DFT results

With PET-OMat-S (machine-learned potential), we obtain for hexagonal Ta6CN5 (space group P-6m2) a volume per atom of 11.0 Å^3/atom.

With r2SCAN meta-GGA, we obtain for Cd2La3In (space group P4/mmm) a volume per atom of 30.6 Å^3/atom.

Calculations on trigonal Ga2NAs (space group P3m1) with SevenNet-0 (machine-learned potential) yield a volume per atom of 17.8 Å^3/atom.

With DFT (PBEsol), we obtain for zinc-blende GaSb (under biaxial strain of +2.4% in the (111) plane) a volume per atom of 29.6 Å^3/atom.